Computed values

| Formula | System | Functional | Remark | H incorporation energy per atom in the vacancy, referenced to H2 gas, charge 0 when empty and +1 when filled, Fermi level at the CBM (negative is favorable) [eV] | H incorporation energy per atom in the vacancy, referenced to H2 gas, charge +2 when empty and +1 when filled, Fermi level at the CBM (negative is favorable) [eV] |
|---|---|---|---|---|---|
| O vacancy holding one H in amorphous In-Si oxide (In:Si = 5:1) | mean over 5 sites with 2 In and 1 Si nearby | DFT-HSE06 | a learned potential made the glass; not checked against measurements | -1.21 | 0.12 |
| O vacancy holding one H in amorphous In-Sb oxide (In:Sb = 5:1) | site average | DD-PBE0 | a learned potential made the glass; not checked against measurements | -0.04 | -0.01 |